Computed values

When InPS4 in I-4, tetragonal (+1% uniaxial strain along [100]) is calculated with DFT-LDA, the average electron effective mass is 0.41 m0. We ran GLLB-SC on zinc-blende GaP in F-43m and found that its average electron effective mass is 0.31 m0. As measured, it has an electron mass of 0.254 m_e (n-type, cyclotron mass, B along [100], pulsed-field cyclotron resonance). We ran GGA-PBE on O4SZn in F-43m, cubic (at 6 GPa) and found that its average electron effective mass is 0.54 m0. When B2Ba2HgO6 in R-3m, rhombohedral is calculated with BLYP, the average electron effective mass is 0.41 m0. When ordered Sc0.4In0.2Al0.4N in R-3m, rhombohedral is calculated with GGA-PBE, the average electron effective mass is 0.54 m0. We ran LAK on magnesium cadmium zinc oxide (Mg3CdZn2O6) in Cm, monoclinic and found that its average electron effective mass is 0.30 m0. When potassium copper vanadium selenide (KCu2VSe4) in Ama2, orthorhombic (-2% biaxial strain in the (100) plane) is calculated with GGA-PBE, the average electron effective mass is 2.63 m0. We ran GGA-PBE on C6Si5Sn in P3m1, trigonal (+3% uniaxial strain along [11-20]) and found that its average electron effective mass is 0.39 m0. When Ga2Al2BP5 in R3m (-3% uniaxial strain along [11-20]) is calculated with r²SCAN, the average electron effective mass is 0.23 m0. When barium titanium lead oxide (Ba2TiPbO6) in Amm2, orthorhombic is calculated with GGA-PBEsol, the average electron effective mass is 0.56 m0. When C5Si3Ti2 in P3m1, trigonal is calculated with GGA-PBE (remark: doubtful), the average electron effective mass is 0.93 m0. We ran GGA-PBEsol on TiO2 in Pbcn (on the lattice of GeO2) and found that its average electron effective mass is 1.25 m0. In experiments on unstrained TiO2 (anatase, I41/amd), the electron mass is 1 m_e (approximate).